Relaxed structures from a DFT study of an adatom of Ni on the S face on free-standing monolayer MoSSe (Janus 2H)

They can include metastable forms and reference structures, such as a clean host or a free molecule. Learned potentials proposed many of the starting structures, and made any amorphous part.

A slab (Mo36NiS36Se36, charge +2), relaxed in HSE06:
109
Lattice="19.289 0 0 -9.6445 16.7047 0 0 0 19" pbc="T T F"
Se 9.646 1.864 7.34
Se 8.04 4.641 7.341
Se 11.253 4.641 7.342
Se -3.221 7.42 7.338
Se 0 7.419 7.337
Se 3.221 7.421 7.336
Se 6.437 7.421 7.339
Se 9.646 7.424 7.341
Se 12.854 7.421 7.34
Se -4.828 10.205 7.337
Se -1.611 10.206 7.323
Se 1.61 10.206 7.322
Se 4.829 10.205 7.336
Se -3.219 12.995 7.337
Se 0 12.996 7.323
Se 3.218 12.994 7.336
Se -1.607 15.784 7.337
Se 1.608 15.784 7.337
Se 0.001 1.863 7.449
Se 3.212 1.855 7.407
Se 6.426 1.862 7.36
Se 12.865 1.861 7.36
Se 16.078 1.853 7.408
Se -1.611 4.639 7.379
Se 1.612 4.639 7.378
Se 4.826 4.634 7.359
Se 14.466 4.633 7.361
Se 8.045 10.211 7.359
Se 11.246 10.211 7.359
Se -6.432 12.99 7.377
Se 6.432 12.99 7.377
Se 9.645 12.998 7.406
Se -8.031 15.775 7.448
Se -4.82 15.781 7.378
Se 4.821 15.78 7.378
Se 8.032 15.774 7.449
Mo 6.448 0.002 9.041
Mo 9.645 0.003 9.021
Mo 12.843 0.001 9.042
Mo 8.043 2.789 9.031
Mo 11.249 2.788 9.032
Mo -3.224 5.582 9.042
Mo 0.001 5.584 9.048
Mo 3.226 5.583 9.041
Mo 6.437 5.571 9.03
Mo 9.646 5.569 9.026
Mo 12.855 5.57 9.032
Mo 8.04 8.347 9.03
Mo 11.252 8.347 9.031
Mo -1.609 8.356 9.015
Mo 1.61 8.356 9.015
Mo 4.826 8.351 9.02
Mo 14.465 8.351 9.022
Mo -6.422 11.122 9.041
Mo -3.212 11.133 9.015
Mo 0 11.136 9.004
Mo 3.212 11.132 9.014
Mo 6.423 11.121 9.04
Mo -4.808 13.913 9.047
Mo -1.603 13.92 9.015
Mo 1.603 13.92 9.014
Mo 4.808 13.912 9.047
Mo 0.001 0 9.147
Mo 3.251 0.002 9.103
Mo 16.04 -0.001 9.103
Mo -1.625 2.814 9.103
Mo 1.627 2.815 9.103
Mo 4.831 2.789 9.064
Mo 14.46 2.788 9.065
Mo 9.645 11.128 9.063
Mo -8.019 13.891 9.102
Mo 8.02 13.891 9.102
S 9.645 1.856 10.545
S 8.045 4.645 10.547
S 11.247 4.644 10.547
S -3.217 7.444 10.544
S 3.219 7.445 10.542
S 6.431 7.425 10.544
S 9.645 7.418 10.547
S 12.86 7.425 10.545
S 0.001 7.453 10.543
S -4.806 10.197 10.543
S -1.602 10.212 10.527
S 1.602 10.211 10.527
S 4.807 10.196 10.542
S -3.19 12.979 10.543
S 0 12.986 10.527
S 3.19 12.977 10.542
S -1.588 15.769 10.543
S 1.589 15.768 10.543
S 0.001 1.925 10.595
S 3.248 1.875 10.599
S 6.456 1.859 10.56
S 12.835 1.858 10.561
S 16.043 1.873 10.599
S -1.622 4.699 10.574
S 1.624 4.7 10.573
S 4.839 4.662 10.56
S 14.453 4.66 10.562
S 8.027 10.186 10.559
S 11.262 10.186 10.56
S 6.387 12.95 10.573
S -6.386 12.951 10.573
S 9.645 12.956 10.598
S -7.976 15.742 10.596
S 7.977 15.741 10.599
S -4.763 15.761 10.573
S 4.764 15.759 10.574
Ni 0.006 0.004 11.678

A slab (Mo36NiS36Se36, charge +2, net moment 2 μB), relaxed in HSE06:
109
Lattice="19.289 0 0 -9.6445 16.7047 0 0 0 19" pbc="T T F"
Se 6.431 1.858 7.25
Se 9.645 1.858 7.239
Se 4.825 4.64 7.25
Se 8.038 4.641 7.236
Se 11.252 4.641 7.236
Se 14.465 4.64 7.25
Se -3.216 7.422 7.244
Se 3.217 7.422 7.245
Se 6.431 7.424 7.239
Se 9.645 7.423 7.236
Se 12.858 7.423 7.238
Se -4.824 10.208 7.244
Se -1.608 10.208 7.243
Se 1.609 10.208 7.243
Se 4.825 10.209 7.245
Se 11.251 10.207 7.25
Se 0.001 12.994 7.243
Se -1.608 15.779 7.244
Se 1.609 15.779 7.244
Se 0 1.87 7.29
Se 3.219 1.859 7.269
Se 12.859 1.858 7.25
Se 16.071 1.858 7.27
Se -1.612 4.631 7.272
Se 1.613 4.631 7.272
Se 0.001 7.415 7.251
Se 8.039 10.207 7.25
Se -6.439 12.993 7.271
Se -3.222 12.997 7.25
Se 3.223 12.997 7.251
Se 6.44 12.993 7.272
Se 9.645 12.988 7.269
Se -8.025 15.77 7.29
Se -4.827 15.785 7.271
Se 4.828 15.785 7.272
Se 8.026 15.77 7.29
Mo 0.001 0 8.924
Mo 6.438 0.005 8.939
Mo 9.645 0.003 8.926
Mo 12.851 0.005 8.94
Mo 4.834 2.79 8.946
Mo 8.042 2.788 8.926
Mo 11.248 2.788 8.926
Mo 14.456 2.791 8.947
Mo 0 5.565 8.948
Mo 3.223 5.573 8.94
Mo 6.436 5.57 8.926
Mo 9.645 5.568 8.921
Mo 12.854 5.57 8.926
Mo 16.066 5.573 8.94
Mo 8.039 8.347 8.926
Mo 11.251 8.347 8.926
Mo -1.609 8.351 8.929
Mo 1.61 8.351 8.929
Mo 4.826 8.351 8.926
Mo 14.464 8.351 8.926
Mo -3.217 11.136 8.928
Mo 0 11.137 8.925
Mo 3.217 11.136 8.929
Mo 6.43 11.127 8.94
Mo 9.645 11.124 8.947
Mo 12.86 11.127 8.939
Mo -4.825 13.922 8.948
Mo -1.607 13.923 8.929
Mo 1.608 13.923 8.929
Mo 4.826 13.922 8.949
Mo 3.227 0.025 8.973
Mo 16.062 0.025 8.975
Mo 1.636 2.782 8.974
Mo 17.654 2.782 8.975
Mo 8.054 13.897 8.975
Mo 11.237 13.898 8.974
S 9.645 1.86 10.443
S 8.044 4.644 10.442
S 11.246 4.644 10.442
S -3.22 7.433 10.448
S 3.221 7.433 10.448
S 6.433 7.422 10.443
S 9.645 7.417 10.442
S 12.856 7.423 10.443
S -4.817 10.2 10.448
S -1.607 10.209 10.443
S 1.607 10.209 10.443
S 4.818 10.199 10.449
S -3.208 12.989 10.45
S 0 12.992 10.443
S -1.597 15.777 10.448
S 1.597 15.777 10.448
S 0 1.88 10.491
S 3.253 1.878 10.482
S 6.45 1.863 10.454
S 12.839 1.863 10.454
S 16.037 1.878 10.482
S -1.623 4.662 10.464
S 1.624 4.662 10.464
S 4.839 4.654 10.454
S 14.451 4.654 10.454
S 0 7.432 10.45
S 8.034 10.187 10.454
S 11.256 10.187 10.454
S 9.645 12.949 10.482
S -6.418 12.968 10.463
S 3.209 12.989 10.451
S 6.419 12.968 10.464
S -8.013 15.763 10.493
S -4.795 15.78 10.463
S 4.796 15.78 10.464
S 8.018 15.765 10.491
Ni 0.003 0 11.764

A slab (Mo36NiS36Se36, charge +1, net moment 1 μB), relaxed in HSE06:
109
Lattice="19.289 0 0 -9.6445 16.7047 0 0 0 19" pbc="T T F"
Se 0 1.855 7.328
Se 3.219 1.855 7.299
Se 6.431 1.856 7.284
Se 9.647 1.857 7.278
Se 12.864 1.857 7.288
Se 16.077 1.854 7.308
Se -1.609 4.634 7.297
Se 1.61 4.638 7.29
Se 4.825 4.638 7.281
Se 8.04 4.639 7.275
Se 11.255 4.638 7.277
Se 14.468 4.636 7.288
Se -3.216 7.422 7.279
Se -0.001 7.42 7.28
Se 3.216 7.424 7.274
Se 6.433 7.422 7.272
Se 9.647 7.422 7.275
Se 12.86 7.421 7.278
Se -4.824 10.209 7.28
Se -1.61 10.209 7.277
Se 1.607 10.209 7.274
Se 4.823 10.207 7.274
Se 8.041 10.207 7.281
Se 11.252 10.207 7.284
Se -6.438 12.996 7.3
Se -3.222 12.997 7.285
Se -0.002 12.995 7.277
Se 3.218 12.995 7.28
Se 6.433 12.991 7.29
Se 9.648 12.99 7.299
Se -8.042 15.779 7.334
Se -4.829 15.782 7.3
Se -1.609 15.778 7.28
Se 1.609 15.779 7.279
Se 4.827 15.781 7.297
Se 8.038 15.777 7.328
Mo 3.226 0.017 8.999
Mo 6.436 0.002 8.97
Mo 9.645 0.001 8.962
Mo 12.854 0 8.971
Mo 16.062 0.005 9
Mo 19.284 0.003 8.998
Mo 1.629 2.795 8.989
Mo 4.83 2.788 8.975
Mo 8.041 2.786 8.962
Mo 11.252 2.785 8.964
Mo 14.464 2.786 8.981
Mo 17.671 2.792 9
Mo -3.218 5.573 8.971
Mo 0.002 5.57 8.972
Mo 3.221 5.574 8.964
Mo 6.434 5.569 8.959
Mo 9.646 5.567 8.959
Mo 12.858 5.568 8.964
Mo 8.039 8.348 8.959
Mo 11.252 8.348 8.962
Mo -4.823 8.351 8.962
Mo -1.608 8.353 8.961
Mo 1.609 8.353 8.958
Mo 4.824 8.351 8.956
Mo -3.216 11.136 8.963
Mo -0.001 11.137 8.958
Mo 3.215 11.135 8.958
Mo 6.428 11.128 8.964
Mo 9.645 11.128 8.975
Mo 12.86 11.13 8.97
Mo -4.825 13.922 8.978
Mo -1.608 13.922 8.963
Mo 1.606 13.921 8.961
Mo 4.822 13.918 8.972
Mo 8.038 13.897 8.989
Mo 11.243 13.902 8.999
S 0.015 1.922 10.53
S 3.236 1.875 10.505
S 6.443 1.861 10.485
S 9.645 1.857 10.479
S 12.848 1.857 10.488
S 16.059 1.865 10.508
S 8.041 4.642 10.476
S 11.249 4.642 10.479
S 14.46 4.649 10.488
S -1.614 4.664 10.494
S 1.621 4.664 10.489
S 4.832 4.651 10.481
S -3.216 7.431 10.481
S 0.002 7.432 10.479
S 3.219 7.431 10.475
S 6.431 7.423 10.474
S 9.644 7.42 10.476
S 12.859 7.423 10.479
S -4.819 10.202 10.481
S -1.606 10.209 10.476
S 1.607 10.208 10.473
S 4.818 10.201 10.475
S 8.033 10.194 10.481
S 11.255 10.195 10.485
S -6.421 12.973 10.495
S -3.21 12.99 10.483
S 0 12.991 10.476
S 3.209 12.987 10.479
S 6.416 12.969 10.489
S 9.639 12.965 10.505
S 7.988 15.73 10.53
S -7.999 15.755 10.534
S -4.801 15.779 10.495
S -1.6 15.776 10.481
S 1.6 15.774 10.481
S 4.798 15.771 10.494
Ni 19.255 0.019 11.728

A slab (Mo36NiS36Se36, net moment 2 μB), relaxed in HSE06:
109
Lattice="19.289 0 0 -9.6445 16.7047 0 0 0 19" pbc="T T F"
Se -0.002 1.856 7.319
Se 3.214 1.856 7.303
Se 6.426 1.855 7.289
Se 9.642 1.855 7.28
Se 12.857 1.855 7.286
Se 16.066 1.859 7.294
Se -1.609 4.641 7.291
Se 1.609 4.636 7.298
Se 4.82 4.637 7.289
Se 8.034 4.638 7.279
Se 11.25 4.639 7.276
Se 14.465 4.641 7.283
Se -3.214 7.427 7.276
Se 0.002 7.423 7.283
Se 3.215 7.425 7.282
Se 6.428 7.422 7.28
Se 9.642 7.422 7.277
Se 12.859 7.424 7.275
Se -4.819 10.208 7.276
Se -1.604 10.21 7.277
Se 1.61 10.21 7.28
Se 4.823 10.21 7.283
Se 8.036 10.206 7.286
Se 11.252 10.206 7.283
Se -6.43 12.99 7.291
Se -3.215 12.995 7.283
Se 0.003 12.994 7.28
Se 3.222 12.996 7.289
Se 6.438 12.997 7.303
Se 9.643 12.983 7.294
Se -8.039 15.775 7.32
Se -4.826 15.78 7.298
Se -1.607 15.776 7.282
Se 1.609 15.776 7.283
Se 4.831 15.781 7.303
Se 8.045 15.781 7.327
Mo 0.013 0.009 8.995
Mo 3.237 0.016 8.995
Mo 9.645 0 8.964
Mo 12.852 -0.001 8.971
Mo 16.053 0.034 8.995
Mo 1.632 2.796 8.995
Mo 4.825 2.786 8.98
Mo 8.039 2.785 8.964
Mo 11.247 2.786 8.962
Mo 14.458 2.79 8.974
Mo 17.642 2.801 8.985
Mo -3.218 5.58 8.964
Mo -0.001 5.574 8.974
Mo 3.216 5.577 8.971
Mo 6.431 5.569 8.964
Mo 9.643 5.567 8.959
Mo 12.855 5.571 8.959
Mo 8.036 8.346 8.962
Mo 11.252 8.347 8.959
Mo -4.822 8.352 8.958
Mo -1.607 8.356 8.96
Mo 1.608 8.356 8.963
Mo 4.823 8.352 8.964
Mo -6.421 11.128 8.964
Mo -3.211 11.135 8.96
Mo 0.002 11.137 8.961
Mo 3.215 11.136 8.966
Mo 6.425 11.13 8.971
Mo 9.646 11.125 8.974
Mo -4.817 13.916 8.974
Mo -1.604 13.919 8.964
Mo 1.607 13.92 8.966
Mo 4.823 13.92 8.982
Mo 8.056 13.883 8.995
Mo 11.247 13.877 8.985
Mo -3.207 16.701 8.971
S -0.015 1.922 10.53
S 3.234 1.867 10.507
S 6.44 1.856 10.485
S 9.644 1.857 10.479
S 12.846 1.86 10.483
S 16.047 1.881 10.506
S 4.827 4.649 10.485
S 8.039 4.641 10.478
S 11.249 4.642 10.476
S -1.62 4.664 10.489
S 1.614 4.662 10.493
S 14.459 4.653 10.479
S -3.217 7.433 10.477
S -0.001 7.435 10.481
S 3.216 7.433 10.482
S 6.43 7.423 10.479
S 9.645 7.42 10.476
S 12.859 7.424 10.474
S -4.815 10.202 10.477
S -1.605 10.209 10.477
S 1.606 10.21 10.48
S 4.818 10.204 10.483
S 8.034 10.195 10.483
S 11.26 10.194 10.479
S -6.415 12.969 10.489
S -3.206 12.986 10.481
S 0.001 12.99 10.48
S 3.209 12.989 10.486
S 6.424 12.975 10.494
S 9.652 12.955 10.506
S -7.988 15.731 10.529
S -4.8 15.771 10.493
S -1.6 15.773 10.482
S 1.601 15.775 10.483
S 4.804 15.78 10.494
S 8.002 15.756 10.535
Ni 0.036 0.021 11.725

A slab (Mo36NiS36Se36, charge +2, net moment 2 μB), relaxed in r2SCAN+rVV10:
109
Lattice="19.4219 0 0 -9.7109 16.8198 0 0 0 19" pbc="T T F"
Se 6.468 1.871 7.344
Se 9.708 1.87 7.327
Se 12.946 1.869 7.333
Se 16.18 1.867 7.349
Se -1.62 4.671 7.342
Se 4.855 4.666 7.345
Se 8.089 4.669 7.328
Se 11.325 4.67 7.32
Se 14.562 4.669 7.326
Se -3.238 7.475 7.318
Se 0.004 7.471 7.329
Se 3.241 7.471 7.333
Se 6.474 7.471 7.328
Se 9.708 7.472 7.32
Se 12.944 7.473 7.315
Se -4.855 10.277 7.317
Se -1.615 10.279 7.319
Se 1.625 10.279 7.326
Se 4.86 10.278 7.33
Se 8.093 10.276 7.333
Se 11.325 10.276 7.326
Se -6.475 13.079 7.339
Se -3.238 13.086 7.326
Se 0.004 13.085 7.325
Se 3.248 13.087 7.335
Se 9.708 13.078 7.349
Se -1.62 15.888 7.331
Se 1.621 15.888 7.329
Se 0.003 1.874 7.382
Se 3.234 1.866 7.373
Se 1.624 4.664 7.356
Se 6.485 13.084 7.356
Se -8.086 15.884 7.38
Se -4.859 15.892 7.353
Se 4.864 15.892 7.355
Se 8.094 15.885 7.388
Mo 0.007 0.003 9.048
Mo 6.483 0.001 9.035
Mo 9.712 0.002 9.021
Mo 12.941 0.004 9.031
Mo 8.095 2.805 9.026
Mo 11.325 2.807 9.019
Mo 14.557 2.809 9.033
Mo -0.003 5.611 9.034
Mo 3.243 5.612 9.038
Mo 6.478 5.606 9.027
Mo 9.71 5.606 9.015
Mo 12.942 5.607 9.012
Mo 16.176 5.615 9.02
Mo -1.62 8.41 9.013
Mo 1.622 8.411 9.021
Mo 4.859 8.41 9.022
Mo 8.094 8.403 9.02
Mo 11.329 8.404 9.012
Mo 14.564 8.408 9.008
Mo -3.236 11.211 9.011
Mo 0.002 11.214 9.014
Mo 3.241 11.213 9.022
Mo 6.476 11.204 9.031
Mo 9.712 11.202 9.033
Mo 12.951 11.2 9.018
Mo -4.853 14.011 9.031
Mo -1.616 14.016 9.019
Mo 1.621 14.018 9.021
Mo 4.859 14.018 9.041
Mo 11.331 13.988 9.05
Mo 3.251 -0.001 9.071
Mo 16.174 0.024 9.065
Mo 1.629 2.812 9.074
Mo 4.86 2.805 9.051
Mo 17.778 2.815 9.052
Mo 8.109 13.993 9.066
S 9.713 1.871 10.543
S 12.933 1.877 10.548
S 8.1 4.675 10.544
S 11.327 4.676 10.537
S 14.554 4.686 10.542
S -3.243 7.485 10.534
S -0.003 7.487 10.542
S 3.241 7.487 10.547
S 6.478 7.475 10.544
S 9.714 7.47 10.538
S 12.947 7.474 10.532
S -4.85 10.269 10.534
S -1.619 10.279 10.533
S 1.618 10.281 10.538
S 4.854 10.273 10.547
S 8.094 10.261 10.549
S 11.337 10.26 10.542
S -3.229 13.072 10.541
S 0.002 13.079 10.537
S 3.233 13.079 10.548
S -1.607 15.881 10.545
S 1.612 15.885 10.546
S -0.033 1.93 10.599
S 3.255 1.875 10.579
S 6.491 1.87 10.557
S 16.156 1.893 10.572
S -1.638 4.7 10.552
S 1.624 4.701 10.562
S 4.867 4.684 10.558
S -6.457 13.05 10.552
S 9.722 13.045 10.573
S 6.467 13.059 10.56
S -8.046 15.821 10.604
S -4.826 15.873 10.561
S 4.832 15.889 10.559
S 8.067 15.871 10.599
Ni 0.036 0.016 11.685

A slab (Mo36NiS36Se36, charge +2, net moment 2 μB), relaxed in rev-vdW-DF2:
109
Lattice="19.416 0 0 -9.708 16.8147 0 0 0 19" pbc="T T F"
Se 3.24 1.87 7.347
Se 6.473 1.869 7.333
Se 9.709 1.868 7.323
Se 12.944 1.869 7.332
Se 16.177 1.87 7.347
Se 4.856 4.67 7.333
Se 8.092 4.671 7.319
Se 11.326 4.671 7.319
Se 14.561 4.67 7.332
Se -3.235 7.47 7.327
Se 0.001 7.466 7.332
Se 3.237 7.47 7.327
Se 6.473 7.473 7.323
Se 9.709 7.472 7.319
Se 12.944 7.473 7.323
Se -4.856 10.276 7.327
Se -1.618 10.275 7.328
Se 1.62 10.275 7.328
Se 4.857 10.277 7.327
Se 8.092 10.274 7.333
Se 11.326 10.274 7.333
Se -3.241 13.081 7.332
Se 0.001 13.079 7.328
Se 3.243 13.081 7.332
Se 9.709 13.074 7.348
Se -1.619 15.882 7.327
Se 1.621 15.881 7.327
Se 0.001 1.867 7.374
Se -1.618 4.661 7.353
Se 1.62 4.661 7.353
Se -6.479 13.082 7.354
Se 6.481 13.082 7.354
Se -8.089 15.88 7.374
Se -4.861 15.885 7.354
Se 4.862 15.885 7.353
Se 8.091 15.88 7.374
Mo 0.001 -0.001 9.047
Mo 6.481 0.003 9.047
Mo 9.709 0.001 9.034
Mo 12.937 0.003 9.046
Mo 8.094 2.807 9.034
Mo 11.323 2.807 9.033
Mo 14.554 2.807 9.05
Mo 3.244 5.61 9.047
Mo 6.479 5.605 9.034
Mo 9.709 5.604 9.029
Mo 12.938 5.605 9.033
Mo 16.174 5.61 9.046
Mo -4.854 8.406 9.034
Mo -1.619 8.404 9.037
Mo 1.621 8.404 9.037
Mo 4.856 8.406 9.034
Mo 8.094 8.401 9.034
Mo 11.324 8.401 9.034
Mo -3.238 11.209 9.037
Mo 0.001 11.209 9.036
Mo 3.24 11.209 9.037
Mo 6.471 11.2 9.047
Mo 12.946 11.201 9.047
Mo -1.618 14.015 9.037
Mo 1.62 14.015 9.037
Mo 3.242 0.027 9.077
Mo 16.176 0.026 9.077
Mo 1.644 2.793 9.077
Mo 4.864 2.807 9.05
Mo 17.773 2.793 9.076
Mo 0.001 5.608 9.055
Mo 9.709 11.199 9.05
Mo -4.85 14.01 9.055
Mo 4.852 14.01 9.055
Mo 8.111 13.995 9.077
Mo 11.306 13.994 9.077
S 0 1.929 10.64
S 3.267 1.886 10.608
S 6.49 1.874 10.578
S 9.709 1.87 10.569
S 12.928 1.874 10.578
S 16.15 1.885 10.608
S -1.631 4.686 10.587
S 1.632 4.686 10.587
S 4.869 4.681 10.578
S 8.096 4.673 10.57
S 11.321 4.673 10.57
S 14.549 4.681 10.578
S -3.24 7.48 10.576
S 0.001 7.481 10.578
S 3.242 7.48 10.576
S 6.475 7.472 10.569
S 9.709 7.466 10.57
S 12.943 7.472 10.569
S -4.849 10.267 10.576
S -1.617 10.275 10.571
S 1.619 10.275 10.571
S 4.851 10.267 10.576
S 8.088 10.257 10.578
S 11.33 10.257 10.578
S 9.709 13.042 10.608
S -6.464 13.058 10.587
S -3.227 13.073 10.578
S 0.001 13.078 10.571
S 3.229 13.073 10.578
S 6.465 13.058 10.588
S -8.038 15.851 10.638
S -4.833 15.884 10.587
S -1.608 15.881 10.576
S 1.61 15.881 10.576
S 4.834 15.884 10.587
S 8.039 15.85 10.64
Ni 0 0.001 11.681

A slab (Mo36NiS36Se36, charge +1, net moment 1 μB), relaxed in rev-vdW-DF2:
109
Lattice="19.416 0 0 -9.708 16.8147 0 0 0 19" pbc="T T F"
Se 9.708 1.871 7.347
Se 8.091 4.672 7.348
Se 11.326 4.671 7.348
Se -3.238 7.473 7.348
Se 0 7.473 7.349
Se 3.239 7.474 7.347
Se 6.475 7.472 7.348
Se 9.709 7.473 7.348
Se 12.942 7.472 7.348
Se -4.855 10.274 7.348
Se -1.618 10.275 7.345
Se 1.619 10.275 7.344
Se 4.855 10.274 7.348
Se -3.236 13.079 7.349
Se 0 13.079 7.344
Se 3.237 13.079 7.349
Se -1.616 15.883 7.347
Se 1.617 15.883 7.348
Se 0 1.878 7.39
Se 3.238 1.87 7.372
Se 6.472 1.871 7.355
Se 12.945 1.871 7.356
Se 16.179 1.869 7.374
Se -1.62 4.674 7.363
Se 1.621 4.674 7.362
Se 4.856 4.669 7.355
Se 14.561 4.669 7.356
Se 8.093 10.276 7.356
Se 11.324 10.276 7.356
Se -6.47 13.074 7.363
Se 6.471 13.074 7.364
Se 9.708 13.077 7.374
Se -8.081 15.876 7.39
Se -4.849 15.881 7.362
Se 4.85 15.881 7.363
Se 8.081 15.875 7.391
Mo 0.001 0 9.074
Mo 3.257 0.004 9.086
Mo 6.482 0.002 9.062
Mo 9.708 0.002 9.055
Mo 12.935 0.002 9.063
Mo 16.159 0.004 9.088
Mo 1.632 2.818 9.086
Mo 4.859 2.806 9.072
Mo 8.093 2.805 9.058
Mo 11.324 2.805 9.058
Mo 14.557 2.806 9.073
Mo 17.786 2.818 9.088
Mo -3.241 5.612 9.063
Mo 0.001 5.612 9.066
Mo 3.242 5.612 9.062
Mo 6.476 5.606 9.058
Mo 9.708 5.605 9.056
Mo 12.941 5.606 9.058
Mo -4.855 8.407 9.056
Mo -1.619 8.409 9.055
Mo 1.62 8.409 9.054
Mo 4.856 8.406 9.055
Mo 8.091 8.404 9.059
Mo 11.326 8.404 9.059
Mo -6.468 11.201 9.063
Mo -3.235 11.208 9.055
Mo 0 11.21 9.052
Mo 3.235 11.208 9.055
Mo 6.469 11.201 9.063
Mo 9.709 11.204 9.073
Mo -4.848 14.009 9.066
Mo -1.616 14.013 9.054
Mo 1.616 14.013 9.055
Mo 4.848 14.009 9.067
Mo 8.083 13.992 9.088
Mo 11.334 13.994 9.088
S 0.002 1.919 10.629
S 3.251 1.877 10.612
S 6.484 1.87 10.597
S 9.708 1.869 10.591
S 12.932 1.87 10.598
S 16.166 1.878 10.613
S -1.626 4.699 10.603
S 1.628 4.698 10.603
S 4.862 4.68 10.597
S 8.093 4.673 10.592
S 11.323 4.673 10.592
S 14.555 4.681 10.598
S -3.238 7.482 10.592
S 0.001 7.484 10.593
S 3.239 7.482 10.592
S 6.473 7.473 10.592
S 9.708 7.47 10.592
S 12.944 7.473 10.592
S -4.847 10.27 10.592
S -1.616 10.277 10.588
S 1.616 10.277 10.588
S 4.848 10.269 10.592
S 8.086 10.264 10.598
S 11.331 10.264 10.598
S -6.452 13.057 10.603
S -3.226 13.073 10.593
S 0 13.076 10.588
S 3.226 13.073 10.593
S 6.453 13.056 10.604
S 9.709 13.061 10.613
S -8.045 15.857 10.629
S -4.825 15.875 10.603
S -1.609 15.879 10.592
S 1.609 15.879 10.592
S 4.825 15.875 10.603
S 8.049 15.857 10.626
Ni 0.001 0 11.656

A slab (Mo36NiS36Se36), relaxed in rev-vdW-DF2:
109
Lattice="19.416 0 0 -9.708 16.8147 0 0 0 19" pbc="T T F"
Se -0.001 1.867 7.415
Se 3.235 1.868 7.403
Se 6.469 1.869 7.395
Se 9.708 1.869 7.392
Se 12.946 1.868 7.397
Se 16.18 1.868 7.405
Se -1.618 4.669 7.4
Se 1.618 4.67 7.398
Se 4.853 4.669 7.395
Se 8.09 4.671 7.391
Se 11.327 4.67 7.392
Se 14.563 4.668 7.397
Se -3.236 7.472 7.391
Se 0 7.471 7.393
Se 3.236 7.473 7.391
Se 6.473 7.473 7.391
Se 9.709 7.474 7.392
Se 12.944 7.472 7.392
Se -4.853 10.275 7.391
Se -1.618 10.275 7.39
Se 1.618 10.276 7.39
Se 4.854 10.276 7.391
Se 8.092 10.278 7.396
Se 11.325 10.278 7.396
Se -6.472 13.078 7.398
Se -3.237 13.079 7.392
Se 0 13.078 7.39
Se 3.238 13.079 7.394
Se 6.473 13.079 7.399
Se 9.708 13.079 7.404
Se -8.091 15.881 7.414
Se -4.855 15.881 7.398
Se -1.618 15.881 7.391
Se 1.618 15.881 7.392
Se 4.854 15.881 7.4
Se 8.09 15.881 7.416
Mo 0 0 9.094
Mo 3.248 0.005 9.114
Mo 6.477 -0.001 9.101
Mo 9.708 0 9.098
Mo 12.939 -0.001 9.103
Mo 16.167 0.005 9.117
Mo 1.628 2.811 9.115
Mo 4.856 2.804 9.107
Mo 8.091 2.803 9.099
Mo 11.325 2.803 9.1
Mo 14.559 2.803 9.11
Mo 17.788 2.81 9.116
Mo -3.237 5.609 9.102
Mo 0 5.608 9.105
Mo 3.237 5.61 9.101
Mo 6.473 5.606 9.099
Mo 9.708 5.605 9.098
Mo 12.943 5.605 9.1
Mo -4.853 8.407 9.098
Mo -1.618 8.408 9.098
Mo 1.619 8.409 9.098
Mo 4.854 8.408 9.097
Mo 8.09 8.407 9.099
Mo 11.327 8.406 9.1
Mo -6.468 11.206 9.101
Mo -3.234 11.209 9.098
Mo 0 11.21 9.097
Mo 3.235 11.209 9.098
Mo 6.469 11.206 9.102
Mo 9.708 11.207 9.108
Mo -4.851 14.011 9.104
Mo -1.617 14.012 9.098
Mo 1.616 14.012 9.098
Mo 4.852 14.011 9.106
Mo 8.088 13.999 9.116
Mo 11.328 13.999 9.115
S 3.243 1.872 10.645
S 6.477 1.868 10.635
S 9.707 1.868 10.632
S 12.938 1.868 10.637
S 16.173 1.872 10.647
S -1.623 4.685 10.641
S 1.624 4.685 10.64
S 4.857 4.676 10.635
S 8.091 4.671 10.632
S 11.325 4.671 10.633
S 14.559 4.676 10.637
S -3.236 7.478 10.634
S 0 7.478 10.634
S 3.237 7.478 10.633
S 6.472 7.474 10.632
S 9.708 7.472 10.632
S 12.945 7.474 10.633
S -4.85 10.273 10.633
S -1.617 10.276 10.631
S 1.617 10.276 10.632
S 4.851 10.273 10.633
S 8.088 10.271 10.636
S 11.329 10.271 10.636
S -6.462 13.067 10.64
S -3.231 13.075 10.633
S 0 13.077 10.632
S 3.231 13.075 10.634
S 6.463 13.066 10.641
S 9.709 13.07 10.646
S -4.839 15.878 10.639
S -1.614 15.879 10.633
S 1.613 15.879 10.634
S 4.839 15.878 10.642
S 0.001 1.927 10.695
S -8.038 15.851 10.694
S 8.039 15.851 10.696
Ni 0.001 -0.001 11.61
